Calculations on the (132) surface of CoSi2 (fluorite structure, unreconstructed, terrace ending in a whole Si-Co-Si layer, vicinal to (111), third lowest-energy edge termination in PBEsol at midway chemical potentials, whose least coordinated atom is Co with 4 neighbours, with 1 fewer Si atom per period than the crystal and its terraces would have) with DFT-PBEsol (remark: not checked against measurements) yield a surface energy (chemical potentials midway between the pure elements' limits) of 2.29 J/m^2.
Calculations on nitrogen incorporated in place of oxygen in an amorphous In-Zn-O network (In-to-Zn ratio of 5 to 1) with HSE06 (relaxed in HSE06) (remark: a learned potential made the glass; not checked against measurements, and a related check on crystals missed; the sites that gave a value needn't be typical) yield a site-to-site spread (1σ) in the reaction energy of filling V_O from ½N<sub>2</sub> (empty q = +2, filled q = -1, E<sub>F</sub> at the CBM) of 0.54 eV and a site-to-site spread (1σ) in the reaction energy of filling V_O from ½N<sub>2</sub> (empty q = 0, filled q = -1, E<sub>F</sub> at the CBM) of 0.74 eV.
With DD-PBE0, we obtain for interstitial H in amorphous In-Ga-Zn oxide (In:Ga:Zn = 3:1:2) (Fermi level at the conduction band minimum, against ½H2) (remark: a learned potential made the glass; not checked against measurements; some of its traps are shallow in r2SCAN, and may ionise in a larger cell) a site-to-site standard deviation of the formation energy in charge state -1 of 0.48 eV.
With DFT-r2SCAN, we obtain for an O atom (bonded to 2 In, 1 Ga and 1 Zn at 1.84 to 2.65 Å) in amorphous InGaZnO4 of low density (5.53 g/cm³) (defect-free, quenched sample 6) (remark: such values missed their lab check; a learned potential made the glass) a ¹⁷O NMR quadrupolar coupling parameter C_Q of 2.07 MHz and an EFG asymmetry parameter η of 0.59.
With r2SCAN molecular dynamics, we obtain for a recoiling O atom in Al2O3 (corundum structure, bonded to 4 Al, 190-atom cell at 0 K, kicked along [-0.23 1 -0.77 0.51], 55° from pointing at a bonded neighbour, on a line that passes 0.7 Å from the O atom 2.6 Å ahead) a greatest distance of the primary recoil atom from its original site for an initial kinetic energy of 35.7 eV of 4.25 Å, a greatest distance of the primary recoil atom from its original site for an initial kinetic energy of 39.1 eV of 5.05 Å and a greatest distance of the primary recoil atom from its original site for an initial kinetic energy of 42.8 eV of 5.51 Å.
With r2SCAN with semicore states, we obtain for a Zn atom (bonded to 5 O at 1.96 to 2.12 Å) in amorphous In-Ga-Zn-O (In:Ga:Zn = 1:1:4) (defect-free quenched configuration #1) (remark: such values missed their lab check; a learned potential made the glass) a ⁶⁷Zn quadrupolar coupling constant C_Q of -20.7 MHz.
With DFT-PBEsol, we obtain for Sn-alloyed SrTiO<sub>3</sub> perovskite with 3 Sn on the Ti sublattice per 8 formula units (stress-free P1 structure, one SQS configuration, axes of the pseudocubic cell with a ≤ b ≤ c) (remark: the same calculation in PBEsol on the r2SCAN+rVV10 structure missed its lab check) an optical relative permittivity parallel to a of 5.28, an ε<sub>∞</sub> along b of 5.29 and a cc component of the high-frequency dielectric tensor ε<sub>∞</sub> of 5.21.
With r2SCAN+rVV10, we obtain for α-cristobalite SiO2(101) with 4.9 Si-H per nm² (remark: a thin slab's edges, which may be those of its other face) a VBM energy with respect to the vacuum level of -8.14 eV.
With PBE0-D3(BJ)//ωB97X-D3(BJ), we obtain for the gas-phase dissociative ionization e⁻ + TaCl4(OEt) → TaCl3(OEt) + Cl⁺ + 2 e⁻ (remark: not checked against measurements) a thermochemical onset at 0 K of 16.87 eV.
Calculations on the electron-induced heterolysis ZrF(OH) → ZrF⁺ + OH⁻ in the gas phase with ωB97M-V//ωB97X-D3(BJ) (remark: not checked against measurements; a ground state's spin is unsure) yield a thermochemical onset at 0 K of 10.46 eV.
Calculations on substitutional Sb at a Si dangling-bond site back-bonded to three N atoms near the SiO<sub>2</sub>/Si<sub>3</sub>N<sub>4</sub> interface (depth in a-Si<sub>3</sub>N<sub>4</sub> = 2.0 Å, relative to interface 1) with DFT-HSE06 (remark: one site in one model; one charge is only metastable; the glass itself may hold the carrier; this method missed its lab check) yield a Fermi level above the amorphous Si<sub>3</sub>N<sub>4</sub> VBM at which charge states 0 and -1 have equal formation energy of 4.48 eV.
With transition-state theory on r2SCAN+rVV10 (no better than guessing on published processes), we obtain for the initial uptake of tetrakis(dimethylamido)hafnium after the inhibitor trimethoxy(phenyl)silane (100 Pa; a full layer wherever it stays) on clean W(110) vs. a-Si<sub>3</sub>N<sub>4</sub> bearing 4.3 NH<sub>2</sub>/nm² and 4.3 NH/nm² (partial pressure of the precursor: 10 Pa) (remark: this method missed its lab check on sticking probabilities; first steps on ideal surfaces, not a film's selectivity; one patch of a glass that a learned potential made; the slab has a lower form; this approach missed its lab check on selectivity; uptake on W(110) may be too high) a log10(R_W(110)/R_Si<sub>3</sub>N<sub>4</sub>) for uptake at 150 °C of -5.2, a log10(R_W(110)/R_Si<sub>3</sub>N<sub>4</sub>) for uptake at 250 °C of -4.6 and a log10(R_W(110)/R_Si<sub>3</sub>N<sub>4</sub>) for uptake at 350 °C of -4.0.
With DLPNO-CCSD(T)/CBS//B3LYP-D4 plus ωB97M-V/SMD solvation, we obtain for OH⁻ attack on a Si(OH)<sub>2</sub>F-OSi(OH)<sub>3</sub> cluster representing SiO<sub>2</sub> with Si–O bond rupture in aqueous medium (1 further explicit water, etchant at 1 mol/L, associative path) (remark: this method missed its lab check; with so few waters the separated reactants lie too high, so the etchant seems too reactive) a Gibbs free energy of association of the separated reactants into the reactant complex at 25 °C of -61.8 kJ mol⁻¹, a Gibbs energy of activation for TS1 measured from the separated reactants (Si-O formation and H transfer, 25 °C) of -20.0 kJ mol⁻¹, a free energy of the adduct intermediate relative to the isolated reactants at 25 °C of -60.6 kJ mol⁻¹, a relative free energy of TS2 at 25 °C (Si-O cleavage, separated reactants taken as zero) of -22.1 kJ mol⁻¹ and a free energy of the product complex with respect to the isolated reactants at 25 °C of -46.0 kJ mol⁻¹.
With PBE0-D3(BJ)/SMD//B3LYP-D4 with 12 explicit outer waters, we obtain for the aqueous half-reaction [VO2Cl(OH)]⁻ + H2O + H⁺ + e⁻ ⇌ [VOCl(OH)2(H2O)]⁻ (remark: the method's mean absolute error on like measurements is 0.19 V) a standard potential E° vs. SHE of 0.62 V.
With DFT-PBEsol, we obtain for LuGe<sub>2</sub> (space group Cmcm, no. 63) (remark: not checked against measurements) a ρ₀λ product along a (constant mean free path approximation) of 13.3 ×10⁻¹⁶ Ω m², a resistivity–mean free path product for transport along b, constant-λ approximation of 18.8 ×10⁻¹⁶ Ω m², a ρ₀λ product along c (constant mean free path approximation) of 9.48 ×10⁻¹⁶ Ω m² and a directionally averaged resistivity–mean free path product, constant-λ approximation of 12.8 ×10⁻¹⁶ Ω m².
With PBEsol on r2SCAN geometries, we obtain for NbC (space group Fm-3m, no. 225) a formation energy from the elements (against diamond) of -0.63 eV per atom.
Calculations on 1T-PtSe<sub>2</sub> monolayer, free-standing, with one top-side Se point vacancy and one Rh atom (adsorption from the upper side, 47 sheet atoms per supercell) with HSE06+rVV10 on r2SCAN+rVV10 geometries yield a HOMO energy referenced to vacuum at the atom-bearing face of -6.04 eV and an E<sub>LUMO</sub> − E<sub>vac</sub> (atom side) of -4.16 eV.
With PBEsol ΔSCF on HSE06 geometries, we obtain for a Si atom (bonded to 4 Si at 2.35 to 2.36 Å; 7.2 Å into the Si from the Si/SiO2 interface at the channel's upper face) in a stack of HfO<sub>2</sub>-on-SiO<sub>2</sub> dielectric stack on the (001) surface of silicon (remark: atoms' shifts narrowly missed their lab check; one small model of the interface; the frozen core made Si's shifts 12% too large in test molecules) a Si 2p CLS vs. mean BE inside the Si of 0.00 eV, an initial-state shift ΔE<sub>B</sub> of the Si 2p level relative to its mean in the interior of the silicon of 0.00 eV and a final-state contribution to the Si 2p core-level shift relative to the mean line inside the silicon of 0.00 eV.
Calculations on the reaction of [SiF<sub>4</sub>(OH)<sub>2</sub>]²⁻ with HF in water to give [SiF<sub>5</sub>(OH)]²⁻ and H<sub>2</sub>O with ωB97M-V/SMD//B3LYP-D4 with 12 explicit outer waters (remark: not checked against measurements, and ωB97M-V/SMD's mean absolute error on binding constants is 1.8 log units) yield a logarithm of the equilibrium constant (log_10 K) at 25 °C of 9.3 and a standard Gibbs free energy change for the reaction at 25 °C of -53.0 kJ mol⁻¹.
Calculations on the elementary step SiBr<sub>2</sub>Cl<sub>2</sub>* + * → SiBrCl<sub>2</sub>* + Br* on Mo<sub>5</sub>Si<sub>3</sub>(110) with Si termination with harmonic transition-state theory on rev-vdW-DF2 (remark: this method missed its lab check on barriers; DFT didn't follow the whole path) yield a log10(k<sub>1</sub>/s⁻¹), forward step, T = 200 °C of 9.5, a log10(k<sub>1</sub>/s⁻¹), forward step, T = 300 °C of 10.1, a log10(k<sub>1</sub>/s⁻¹), forward step, T = 400 °C of 10.5, a 300 °C reverse rate constant per site at unit coverages, log10(k/s⁻¹) of -5.7 and a log10 γ at 300 °C, γ = reaction probability per gas-surface collision of -3.1.
With DFT-r2SCAN, we obtain for the perfect a/2⟨110⟩ edge dislocation with a ⟨110⟩ line on {001} in AlP (space group F-43m, no. 216) (Burgers vector 1/2⟨110⟩, line along ⟨110⟩, glide plane (001), core structure: 5/7 ring, dipole array with cores 19 Å apart) (remark: not checked against measurements; the crystal between the cell's cores is strongly sheared) a min. bond angle (Al core) of 99 deg, a max. bond angle, Al dislocation core of 132 deg, a minimum Voronoi atomic volume deviation from the bulk value in the Al dislocation core of -10.2 % and a max. ΔV/V<sub>bulk</sub> of the atomic Voronoi cells at the Al core of 23.5 %.
With DFT-HSE06, we obtain for the F-vacancy pair (F<sub>i</sub>–Vac<sub>Si</sub>) in Si-I (q = 0, S = 1/2, approximate Cs symmetry) a total fluorine spin population of 0.04 electrons and a total silicon spin population of 0.96 electrons.
With r2SCAN+rVV10, we obtain for rs-Ga<sub>0.75</sub>Sc<sub>0.25</sub>N with 8.33 cation% Lu (stress-free, Ga<sub>32</sub>Sc<sub>12</sub>Lu<sub>4</sub>N<sub>48</sub> SQS supercell, one configuration) a cell volume normalized per cation site of 20.45 Å3.
With rev-vdW-DF2, we obtain for the reaction CO2* → CO* + O* on Rh(211) precovered with 15.0 O per nm² (1.07 nm² cell) (remark: this method missed its lab check on clean surfaces' barriers; the barrier may be too high, as the path starts above the reactants' lowest state; the layer rearranges into a higher form than its reference, and a lower one may exist; the search may have missed a lower arrangement of the layer; it binds differently on the clean surface) a ΔΔE_TS (covered − clean, each vs. gas phase) of 2.35 eV.
With DFT-HSE06, we obtain for P substituting for Al (P<sub>Al</sub>) in 2H-AlN (charge -3, spin 1/2, about C1 symmetry, nucleus: N with 3 Al at 1.79 to 1.80 Å, 2.65 Å from the atom with the most spin) (remark: this charge is never the stable one) an isotropic hyperfine parameter A<sub>iso</sub> of ¹⁴N of 33.7 MHz, an axial part b of the ¹⁴N hyperfine interaction (A∥ = a<sub>iso</sub> + 2b) of 6.76 MHz, an e²Qq/h (¹⁴N) of 0.19 MHz, an EFG asymmetry parameter η of 0.39, a ∫(ρ↑ − ρ↓) dV over the atom's Voronoi cell of 0.139 electrons and a s contribution to the site's PAW-sphere spin magnetisation of 0.013 electrons.
With DFT-r2SCAN, we obtain for an O atom (bonded to 2 Ga and 1 Zn; 3.40 Å from the defect) at an O vacancy holding one H (charge -1; as H on metal; the missing O was bonded to 2 Ga and 1 Zn; nearest metals Ga at 1.3 Å, Ga at 2.0 Å, Zn at 2.1 Å, Ga at 3.1 Å and Ga at 3.3 Å) in amorphous Ga-Zn oxide (Ga:Zn = 2:1) (remark: not checked against measurements; a learned potential made the glass; metals trap two of the electrons, and in HSE06 such forms are almost never as stable as charge +1; without the cell's charged background, about 0.2 eV higher per unit of positive charge; with the core hole its sign may differ) an initial-state ΔBE(O 1s) vs. the O mean in the defect-free film of 0.05 eV and an initial-state oxygen 1s core-electron binding energy minus that of the same atom without the defect of 0.08 eV.
Calculations on gaseous AsH2(NMe2) (name: (dimethylamino)arsine) with ωB97M-V//ωB97X-D3(BJ) yield a cation relaxation energy (E<sub>relaxed</sub> − E<sub>neutral</sub> geometry) of -0.76 eV.
With rev-vdW-DF2, we obtain for CH3CHC adsorbed on Ru(10-15) (remark: this method missed its lab check) a formation energy relative to CH<sub>4</sub>(g) and H<sub>2</sub>(g) of 1.63 eV.
With harmonic transition-state theory on optB88-vdW//rev-vdW-DF2, we obtain for the elementary step CH<sub>3</sub>NCH<sub>2</sub>* + * → CH<sub>3</sub>NCH* + H* on Al<sub>3</sub>Ta(110) with Al termination (remark: the same calculation in rev-vdW-DF2 missed its lab check on barriers) a log10(k<sub>1</sub>/s⁻¹), forward step, T = 200 °C of 3.6, a log10(k<sub>1</sub>/s⁻¹), forward step, T = 300 °C of 5.3, a log10(k<sub>1</sub>/s⁻¹), forward step, T = 400 °C of 6.6 and a log10 γ at 300 °C, γ = reaction probability per gas-surface collision of 0.0.
With B2GP-PLYP-D3(BJ)//ωB97X-D3(BJ), we obtain for the gas-phase dissociation NbMe5 → NbMe4 + CH3 (remark: not checked against measurements) a bond dissociation energy at 0 K of 1.95 eV.
With rev-vdW-DF2, we obtain for Al(CH3CH(CH2)CH3)3 adsorbed on Al-terminated θ-CuAl2(001) (remark: some starts fell apart, so it may be short-lived) a nearest-neighbour distance from adsorbate Al to surface Al of 2.75 Å, a shortest interfacial C–Al bond, adsorbate C to surface Al of 2.38 Å, a maximum Al-C bond length within the adsorbate of 2.12 Å and a longest carbon-carbon bond length in the adsorbate of 1.55 Å.
Calculations on a Cl atom (bonded to Al of the surface) of the adsorbed product of the step MoCl5 → MoCl4* + Cl* on bare Al(111) (coverage 0.91 per nm²) with r2SCAN+rVV10 (remark: the product may have lower forms) yield a d(Cl–Al_surf) of 2.18 Å and a vertical position with respect to the top non-H surface atom prior to adsorption of 2.5 Å.